At the r2SCAN level, an O-O dimer formed by self-trapped holes (peroxide, defect charge +2) in a-InGaZnO4 at a reduced mass density of 4.75 g/cm³ (on atoms within a few Å of an O site at the VBM, initially bonded to Zn (1.92 Å), Zn (1.94 Å) and In (2.12 Å)) (remark: a learned potential made the glass; not checked against measurements, and a related check on crystals missed; one site in one model; includes a lasting rearrangement of the glass; the holes would rather be in the valence band) shows a transition level below conduction band (+2/0) of 1.62 eV and a transition level above valence band (+2/0) of -0.17 eV.